WMoTe4 (P-6m2), Al substituting for Mo, 1 in 4; GGA-PBE (remark: doubtful: it includes the strain energy of another functional's geometry); substitution energy: 2.1 eV
orthorhombic ordered Sn0.25Si0.75O2 (#71), Ga dopant on a Si site (6-fold site), 1 in every 12 substituted; MACE-MPA-0 (machine-learned potential); substitution energy: 2.5 eV
Mo2SeTe3 (P-6m2), As substituting for Se, 1 in 6; PET-OMat-S (machine-learned potential) (remark: doubtful: it includes the strain energy of another functional's geometry); substitution energy: 1.1 eV
rhombohedral C5 Mo1 Zr4 (#166), Ta dopant on a Zr site (site 1 of 2), 1 in every 12 substituted; MACE-MPA-0 (machine-learned potential); substitution energy: 0.4 eV
vysotskite (PdS) (P42/m), Se substituting for S, 1 in 16; SCAN (remark: doubtful: it includes the strain energy of another functional's geometry); substitution energy: 0.3 eV
HfZrC (Pmn21), Mo substituting for Hf, 1 in 8; GGA-PBE (remark: doubtful: it includes the strain energy of another functional's geometry); substitution energy: 0.7 eV
rhombohedral Ge1 Sb2 Se2 Te2 (#160), Bi dopant on a Te site (next to 3 Sb), 1 in every 8 substituted; SevenNet-l3i5 (machine-learned potential) (remark: doubtful: it includes the strain energy of another functional's geometry); substitution energy: 0.4 eV
Co3NiSi8 (I4/mmm), Cu substituting for Ni, 1 in 4; AM05 (remark: doubtful: it includes the strain energy of another functional's geometry); substitution energy: 1.6 eV
cubic B6 Th1 (#221), Hf dopant on a Th site, 1 in every 4 substituted; r2SCAN meta-GGA (remark: doubtful); substitution energy: 3.2 eV
Ag3AsSe4 (I-42m), Cd substituting for Ag (site 1 of 2), 1 in 12; PET-OMAD-S (machine-learned potential); substitution energy: -0.8 eV
cubic Li3 Zn1 (#225), Bi dopant on a Zn site, 1 in every 8 substituted; PBE+D3(BJ) (remark: doubtful: it includes the strain energy of another functional's geometry); substitution energy: -1.6 eV
orthorhombic Co1 Ni3 Si8 (#65), Ag dopant on a Ni site (site 1 of 2), 1 in every 6 substituted; PET-OMat-S (machine-learned potential); substitution energy: 3.2 eV
TiSnSe4 (P3m1), Bi substituting for Ti, 1 in 4; r2SCAN meta-GGA (remark: doubtful: it includes the strain energy of another functional's geometry); substitution energy: 3.4 eV
SnSi2Ge3 (P3m1), Ga substituting for Sn, 1 in 4; optB88-vdW (remark: doubtful: it includes the strain energy of another functional's geometry); substitution energy: -0.2 eV
cubic Hf3 In1 N4 (#221), Mn dopant on an In site, 1 in every 4 substituted; GGA-PBEsol; substitution energy: -2.7 eV
BiMn2SbO6 (R3), Cd substituting for Mn (site 1 of 2), 1 in 6; GGA-PBE; substitution energy: 1.5 eV